First-principles data

1. Pd5Cu4 in I4/mmm, (110) surface, 22.7 Å film: vdW-DF3-opt2 WF 5.3 eV
2. orthorhombic ZnZr2Si(010) surface in Amm2, #38, thickness t = 3.8 Å: vdW-DF3-opt2 density of electronic states g(E) within roughly 0.2 eV on either side of the Fermi level 1.026 states/eV per atom
3. monoclinic AlV8Ge2(110) surface in C2/m, #12, thickness t = 7.9 Å: HISS density of electronic states g(E) within roughly 0.2 eV on either side of the Fermi level 0.446 states/eV per atom
4. AlGeTe3 in P-31m, sheet, 2 layers: rVV10 electron affinity χ 4.5 eV